DFT results

compound & space group & system & method & E$_f$ [eV atom⁻¹] & experimental value \\
\hline
Ni11Mn2O13 & P-1 & - & r2SCAN+U & -1.34 & - \\
Ba$_2$C$_3$ & Pnnm & - & r²SCAN & -0.14 & - \\
Bi$_7$PmLa$_7$IO$_{32}$ & P1 & nonmagnetic calculation & r²SCAN & -2.10 & - \\
Bi$_5$Te$_6$ & Cm & - & r2SCAN+rVV10 & -0.17 & - \\
schafarzikite-type zinc antimonite & - & - & HSE06 & -1.35 & - \\
Mn3Fe2Si3 & P63/mcm & - & r²SCAN & -0.36 & - \\
RuTaTe$_4$ & Pmn2$_1$ & - & r²SCAN & -0.39 & - \\
AuBe$_8$Ag$_{15}$Ge$_8$O$_{32}$ & I$\bar{4}$ & - & HSE06 & -1.35 & - \\
CaB$_2$O$_4$ (calcium metaborate) & P6$_3$ & - & r²SCAN & -2.89 & CaB2O4 (Pbcn): formation enthalpy = -2031 kJ/mol (298 K) \\
Au$_8$Sc$_6$SrKGe$_8$ & P3 & - & r²SCAN & -0.67 & - \\
Al$_{10}$Ni$_5$Fe$_4$ & R$\bar{3}$m & - & r²SCAN & -0.45 & - \\
Ba4W3TeO16 & P-4 & - & r²SCAN & -2.63 & - \\
Ag20Bi3RuF32 & I-4 & - & r²SCAN & -1.51 & - \\
Ag2CuSeBr2 & Imm2 & - & r²SCAN & -0.28 & - \\
Ti$_6$Li$_{11}$O$_{18}$ & P2$_1$/m & - & r2SCAN+U & -2.81 & - \\
MgGe2Si6Se2 & P-3m1 & - & r2SCAN+rVV10 & -0.32 & - \\